Computed values

Q: What does LDA give for Mg2CdZnO4 (P3m1)?
A: The effective mass of electrons is 0.21 m₀.

Q: What does r2SCAN+rVV10 give for orthorhombic SrCaZr2O6 (Cmmm, #65)?
A: The effective mass of electrons is 0.55 m₀.

Q: What does PBE+D3(BJ) give for monoclinic LiAsI4 (C2/m, #12)?
A: The effective mass of electrons is 0.38 m₀.

Task: estimate the WC result for orthorhombic BaAg2SnS4 (I222, #23) (-0.5% (001) biaxial strain).
Answer: effective mass of electrons 0.29 m₀

Q: What does r²SCAN give for rhombohedral Al5P2As3 (R3m, #160) (+1% (0001) biaxial strain, out-of-plane dimension fixed)?
A: The effective mass of electrons is 0.33 m₀.

Q: What does PBE give for LiNiO6Cl (P312)?
A: The effective mass of electrons is 2.70 m₀.

Q: What does WC give for Y2ZrO5 (C2/c)?
A: The effective mass of electrons is 2.41 m₀.

Task: estimate the AM05 result for a free-standing 2D crystal of InS (uniaxial strain εxx = +1.2%, x ∥ shortest lattice vector).
Answer: effective mass of electrons 0.24 m₀